DFT results

We ran GGA-PBEsol on the (001) surface of Ag$_{10}$PdSb in C2/m and found that its specific surface energy is 0.46 J/m^2. We ran HSE06 hybrid DFT on Co$_{2}$BeO$_{4}$ in Pnma and found that its theoretical E$_{gap}$ is 3.65 eV. We ran VASP (LAK) on In2PAs on AlGaSb2 at −1% strain, anion first (remark: positive if it keeps its carrier in the second material) and found that its valence band offset is 0.557 eV and its CBO is -0.419 eV. When GaSe grown at 650 °C with anion share 1, incorporating 50% InSe and 10^17.55 cadmium atoms per cm³ is calculated with VASP (PBEsol with hybrid band edges) (remark: in holes, at the solubility limit), the log10 of the doping limit in cm⁻³ is 16.34.